Calculated properties

cyclo[C(CH2CH3)(SiCl3)CHCHCHCH]* -> cyclo[C(CH2CH3)(SiCl2)CHCHCHCH]* + Cl* on Si-terminated NiSi2(111) was studied in RPBE//rev-vdW-DF2 (remark: not checked against measurements), where its ΔE_r (each adsorbed species calculated separately) equals -0.56 eV. Within RPBE//rev-vdW-DF2, the *Al(CH3CH(CH2)CH3)2 + *Ti(CH3)Cl3 → *Al(CH3CH(CH2)CH3)2Cl + *Ti(CH3)Cl2 step over the Al-terminated γ-TiAl (110) facet (remark: this method puts whole depositions too far uphill; may include the slab's own magnetism) is found to have a ΔE_r (each adsorbed species calculated separately) of 0.26 eV. Within rev-vdW-DF2, Mo(CO)(NO)* dissociation into Mo(NO)* and CO* on Mo(111) (remark: this method puts whole depositions too far uphill) is found to have a ΔE_r (each adsorbed species calculated separately) of 0.19 eV. Within RPBE//rev-vdW-DF2, the decomposition of adsorbed SiN(C(CH3)(NCH3))(CH3) to adsorbed Me-amd and an adsorbed silicon atom on Ru(0001) (Me-amd: N,N'-dimethylacetamidinate) (remark: not checked against measurements) is found to have a ΔE_r (each adsorbed species calculated separately) of -0.38 eV. Within rev-vdW-DF2, *CHCHCHCHC → *CHCHCCHC + *H over Co(0001) (remark: not checked against measurements) is found to have a ΔE_r (each adsorbed species calculated separately) of 0.07 eV. Within RPBE//rev-vdW-DF2, the elementary step MoONCl* + H* → MoON* + HCl* on β-Mo2N(001) with mixed Mo/N termination (remark: this method puts whole depositions too far uphill) is found to have a ΔE_r (each adsorbed species calculated separately) of 2.43 eV. the elementary step cyclo[CH(SiI2)CHCHCHCH]* ⟶ cyclo[CH(SiI)CHCHCHCH]* + I* on the Si-terminated (111) facet of TiSi2 in the C54 structure was studied in rev-vdW-DF2 (remark: not checked against measurements), where its ΔE_r (each adsorbed species calculated separately) equals -0.12 eV. Within optB88-vdW//rev-vdW-DF2, the reaction CH2C(C)O* → CH2CO* + C* on Pt(111) (remark: not checked against measurements) is found to have a ΔE_r (each adsorbed species calculated separately) of -0.31 eV. the reaction CN* → C* + N* on Si-terminated MnP-type RhSi(011) (axes b < a < c) was studied in RPBE//rev-vdW-DF2 (remark: not checked against measurements), where its ΔE_r (each adsorbed species calculated separately) equals 2.25 eV. The reaction Ta-O + HF → Ta-F + H-O of one molecule with one Ta-O bond in vitreous Ta2O5 (for one 2.06 Å Ta–O bond chosen for its low-energy transition state, attacked Ta coordinated by 5 O, leaving O by 2 Ta, Ta–O–Ta angle 139°) was studied in r2SCAN on r2SCAN+rVV10 geometries (remark: the same calculation in r2SCAN+rVV10 missed its lab check on reaction energies; a learned potential made the glass; other bonds change too; the search is unsure in glasses with a metal; the attacked bond doesn't fully break), where its Δ_rE relative to the infinitely separated molecule and glass, negative if exoergic equals -0.68 eV. The reaction Si-H* + BuPO3H2 → Si-O2P(OH)Bu* + H2 (BuPO3H2 = butylphosphonic acid) on Si(100) (2×1) reconstructed surface with every dimer atom capped by one H (1.18 nm² supercell) was studied in HSE06-D3(BJ)//r2SCAN+rVV10 (remark: not checked against measurements), where its ΔE_rxn (separated reactants → adsorbed products) equals -1.08 eV, its energy of the separated products relative to the separated reactants equals -1.00 eV and its gaseous product desorption energy equals 0.08 eV. The reaction BH3(g) + H* → BH2* + H2(g) (exchange with a surface group; the two bonds swap partners) at a surface Ge atom on hydrogen-covered germanium (110) surface (1.36 nm² surface cell) was studied in r2SCAN+rVV10 (remark: not checked against measurements), where its overall reaction energy, from separated reactants to separated products equals -0.11 eV. Within RPBE//r2SCAN+rVV10, the reaction N-H* + HfCl4 → N-HfCl3* + HCl (first ligand exchange) on AlN(10-10), with one NH2 on each top Al and one H on each top N (0.93 nm² cell) (remark: not checked against measurements; other bonds change too) is found to have an overall reaction energy, from separated reactants to separated products of 0.54 eV, an energy of the adsorbed products relative to the separated reactants, before desorption of 0.12 eV and a ΔE_des of the gaseous product of 0.43 eV. Within r2SCAN+rVV10//rev-vdW-DF2, the reaction SiHI2* → SiHI* + I* on Ru/Si-terminated CsCl-type RuSi(110) (remark: not checked against measurements) is found to have a ΔE_r (each adsorbed species calculated separately) of 0.08 eV. The reaction BuSH → C4H8* + HS* + H* (in which further bonds part too; BuSH = butanethiol) on bare CoSi2(111), ending in a Si-Co-Si trilayer (1.10 nm² cell) was studied in RPBE//r2SCAN+rVV10 (remark: not checked against measurements; other bonds change too), where its ΔE_rxn (separated reactants → adsorbed products) equals -0.31 eV. CH3C(CH2)NC(CH3)NC(CH2)CH3* → CH3C(CH2)NC(CH3)NCCH3* + CH2* over Ni-terminated δ-Ni2Si (100) (b < a < c) was studied in rev-vdW-DF2 (remark: not checked against measurements), where its ΔE_r (each adsorbed species calculated separately) equals 1.23 eV.